r2SCAN with a full core hole predicts that an O atom (neighbours Zn at 1.93 Å (which has 4 O), Zn at 2.02 Å (4 O), Zn at 2.06 Å (4 O), In at 2.14 Å (5 O)) in amorphous In-Zn oxide (In:Zn = 2:1) (defect-free, quenched sample 8, 1 eV broadening, energy scale calibrated to ZnO's measured peak) (remark: not checked against measurements; a learned potential made the glass) has a maximum cross-section σ_max of the 1st of 2 O K-edge absorption peaks of 1.26 Mb and a cross section at the 2nd of 2 maxima in the O K-edge NEXAFS of 0.42 Mb.